Within SOGGA, HfRu<sub>3</sub>TaTi (P3m1) is found to have a formation energy of -0.59 eV per atom.

Within RPA@r2SCAN, zirconium monosilicide (Fm-3m) is found to have a formation energy of -0.65 eV per atom. As measured, ZrSi (orthorhombic) has a formation enthalpy of -35.4 kcal/mol.

Within RPA@PBEsol, inverse Heusler Co<sub>2</sub>GaNi (remark: doubtful: it includes the strain energy of another functional's geometry) is found to have a formation energy of -0.16 eV per atom.

Br<sub>4</sub>CsInRb<sub>2</sub> (P2/m) was studied in DFT (PBEsol), where its formation energy equals -1.56 eV per atom.

Within DFT-LDA, CaF<sub>4</sub>Pb (I4<sub>1</sub>/amd) is found to have a formation energy of -3.61 eV per atom.

Within PET-OMat-S (machine-learned potential), C<sub>6</sub>HfTi<sub>5</sub> (P-3m1) is found to have a formation energy of -0.86 eV per atom.

Within r2SCAN-L, Bi<sub>3</sub>HfHgLa (P2<sub>1</sub>/m) (remark: doubtful: it includes the strain energy of another functional's geometry) is found to have a formation energy of -0.40 eV per atom.

Within RPA@r2SCAN, BaLi<sub>2</sub>Se<sub>2</sub> (P-3m1) is found to have a formation energy of -1.79 eV per atom.

ordered Sr<sub>0.25</sub>Ca<sub>0.75</sub>O (Pm-3m) was studied in DFT (PBEsol), where its formation energy equals -2.94 eV per atom.

Within r2SCAN meta-GGA, Cu<sub>2</sub>TiZn (Fm-3m) is found to have a formation energy of -0.19 eV per atom.

Cd3Mg2S4Te (R3m) was studied in PET-MAD-S 1.6 (machine-learned potential), where its formation energy equals -1.04 eV per atom.

Within rVV10, Hf3SeS4Te (P1) is found to have a formation energy of -1.46 eV per atom.

Al<sub>2</sub>Se<sub>5</sub>Zn<sub>2</sub> (P-3m1) was studied in PBEsol+D3(BJ), where its formation energy equals -0.60 eV per atom.

Rh2Ru (Immm) was studied in r2SCAN meta-GGA, where its formation energy equals 0.01 eV per atom.

ordered Cd<sub>0.125</sub>Hg<sub>0.5</sub>Zn<sub>0.375</sub>S (P3m1) was studied in r2SCAN meta-GGA, where its formation energy equals -0.55 eV per atom.

ordered La<sub>3</sub>P<sub>2</sub>Te<sub>0.5</sub>Se<sub>0.5</sub> (C2/m) was studied in DFT-LDA, where its formation energy equals -1.71 eV per atom.

germanium dioxide (I4/m) was studied in DFT-LDA (remark: doubtful: it includes the strain energy of another functional's geometry), where its formation energy equals -1.90 eV per atom. In experiments on GeO2 (phase not stated), the formation enthalpy is -580 kJ/mol (298 K).

Within r2SCAN+SOC, AuCu<sub>5</sub>Sn<sub>2</sub> (I4/mmm) is found to have a formation energy of 0.08 eV per atom.

Within MS-PBEl, CaPd<sub>2</sub>SrZn (Imm2) is found to have a formation energy of -0.59 eV per atom.

Within mBEEF, In<sub>3</sub>Ir<sub>2</sub>Ta<sub>3</sub> (P-62m) (remark: doubtful: it includes the strain energy of another functional's geometry) is found to have a formation energy of -0.22 eV per atom.

Within PBEsol+D3, AgCl<sub>5</sub>Li<sub>4</sub> (R-3m) is found to have a formation energy of -1.88 eV per atom.

Within r2SCAN meta-GGA, F<sub>6</sub>Na<sub>2</sub>PbZn (Fm-3m) is found to have a formation energy of -2.51 eV per atom.

Within r2SCAN meta-GGA, La<sub>2</sub>MnO<sub>2</sub> (I4/mmm) (remark: not the ground state; doubtful: it relaxed to a cell whose proportions differ from the given one's by over 8%) is found to have a formation energy of -2.25 eV per atom.

Within BEEF-vdW, ordered CsBa<sub>0.5</sub>Sr<sub>0.5</sub>Cl<sub>3</sub> (P4/m) is found to have a formation energy of -2.51 eV per atom.

Within vdW-DF2, Bi2Sn3As6 (R3m) is found to have a formation energy of 0.03 eV per atom.

Within HSE06 hybrid DFT, ordered Mg<sub>0.5</sub>Zn<sub>0.5</sub>S<sub>0.5</sub>Se<sub>0.5</sub> (P4/mmm) is found to have a formation energy of -1.03 eV per atom.

NbRhZn (I4mm) was studied in DFT (PBEsol), where its formation energy equals -0.30 eV per atom.

Mg<sub>5</sub>O<sub>6</sub>V (C2/m) was studied in vdW-DF2, where its formation energy equals -2.94 eV per atom.

Within AM05, BaCa2O3 (Immm) is found to have a formation energy of -2.85 eV per atom.

Within rev-vdW-DF2, GeLaNi<sub>2</sub> (R-3m) is found to have a formation energy of -0.59 eV per atom.

Within TPSS, Al<sub>2</sub>GaMgSr (Imm2) is found to have a formation energy of -0.27 eV per atom.

GeTi<sub>3</sub>Zn<sub>2</sub> (P4/mmm) was studied in AM05 (remark: doubtful: it includes the strain energy of another functional's geometry), where its formation energy equals -0.30 eV per atom.